## Ag1 F1 O1, (010) slab, thickness t ≈ 10 Å (ordered-cell indices)
hybrid DFT (HSE06) results
remark: doubtful: this k-mesh is coarse for a metal
electron affinity: 5.6 eV

## F2 O6 Sc1 Se2 Y1 (Pm, #6)
SevenNet-0 (machine-learned potential) results
volume: 16 A^3/atom

## Lu1 Nb2 Sc1 Si2 (P4mm, #99)
HSE03 results
calculated band gap: 0.0 eV

## (010) In3 Ir1 Rh2 surface (Cmmm, #65), slab thickness = 19.7 Å
hybrid DFT (HSE06) results
calculated band gap: 0.0 eV

## (100) Au2 Pd5 V1 surface (I4/mmm, #139), slab thickness = 9.8 Å
PET-OMat-S (machine-learned potential) results
surface formation energy: 1.5 J/m2

## (112̄0) C1 N2 Nb2 W1 surface (P6̄m2, #187), slab thickness = 8.8 Å
DFT (r2SCAN) results
density of states within about 0.2 eV of the Fermi energy: 0.409 states/eV per atom

## Mo1 Ta7 (P1̄, #2), substitutional hafnium impurity at the tantalum site (HfTa) (next to 4 Mo and 4 Ta), 1 out of 28
DFT-PBEsol results
unit-cell parameter a: 3.264 angstrom
unit-cell edge length b: 4.614 angstrom
lattice constant c: 9.672 angstrom
average distance from the impurity site to the 8 nearest atoms: 2.879 angstrom
per-atom volume change ΔV/V_0: 0.570 %

## Ca1 La2 O1 Rh1 S5 (P1, #1)
SevenNet-0 (machine-learned potential) results
Debye temperature from elastic wave velocities: 249.9 K

## Cu2 Pt3 (P4/m, #83)
MACE-MPA-0 (machine-learned potential) results
remark: without LO-TO splitting
highest optical phonon frequency at Γ: 190 cm^-1

## B6 Ca1 V2 (Immm, #71)
hybrid DFT (HSE06) results
volume: 10 A^3/atom

## InSe3 (P1)
mTASK results
electron effective mass: 0.38 m0

## Pd3Au3Ag3InSn5 (R3)
hybrid DFT (HSE06) results
remark: doubtful: the cell and its end members may not have kept one structure
enthalpy of mixing ΔH_mix from the P3m1 end members PdAuAgSn₂ and PdAuAgIn₂: -10.22 meV per atom

## Ge1 Sb1 Te3 (R3̄, #148)
r2SCAN+D3(BJ)-ATM results
volume: 33 A^3/atom

## (110) As1 Fe1 Mn1 surface (F4̄3m, #216), slab thickness = 5.7 Å
PBEsol+SOC results
remark: doubtful
density of states within about 0.2 eV of the Fermi energy: 0.903 states/eV per atom
maximum atom-resolved spin moment: 2.857 Bohr magnetons
highest atom-resolved orbital moment m_L in absolute value: 0.044 Bohr magnetons

## (010) As1 Ba1 Sb1 surface (P2₁/m, #11), slab thickness = 10.7 Å
DFT (r2SCAN) results
remark: doubtful
density of states within about 0.2 eV of the Fermi energy: 0.487 states/eV per atom

## (110) Bi2 O7 Si2 surface (C2/m, #12), slab thickness = 16.7 Å
r2SCAN+D3(BJ)-ATM results
valence band maximum below the vacuum level: 6.3 eV

## Al1 Cu1 Ga2 Sr1 (I4̄m2, #119), substitutional germanium impurity at the gallium site (GeGa), 1 out of 10
hybrid DFT (HSE06) results
density of states within about 0.4 eV of the Fermi energy: 0.279 states/eV per atom

## Ag1 Mg1 Sc4 Zn2 (R3̄m, #166), substitutional mercury impurity at the silver site (HgAg), 25% Hg-doped
DFT-PBEsol results
density of states within about 0.4 eV of the Fermi energy: 0.922 states/eV per atom

## (110) Hf1 Ir2 Mg1 surface (P4/mmm, #123), slab thickness = 6.8 Å
PET-MAD-S 1.6 (machine-learned potential) results
surface formation energy: 2.2 J/m2

## delta-Pd2Al3 (P-3m1), (10-10) surface, 14.6 Å film
DFT-PBEsol results
E_vac − E_F: 4.6 eV

## (100) Br1 O1 Pu1 surface (P4/nmm, #129), slab thickness = 8.1 Å
PBEsol+SOC results
maximum atom-resolved spin moment: 4.685 Bohr magnetons
highest atom-resolved orbital moment m_L in absolute value: 2.790 Bohr magnetons

## Ba2CuF6 (Cmce)
r2SCAN+D3(BJ)-ATM results
calculated widest band gap in the vicinity of the Fermi level: 3.237 eV
calculated E_LUMO − E_HOMO: 1.651 eV

## La1 Pd4 Se2 (P4₂/mnm, #136)
SCAN results
density of states within about 0.4 eV of the Fermi energy: 0.467 states/eV per atom

## As1 Nb8 P7 (Amm2, #38), neutral niobium self-interstitial (Nbᵢ), 32-atom supercell
DFT-PBEsol results
density of states within about 0.4 eV of the Fermi energy: 0.361 states/eV per atom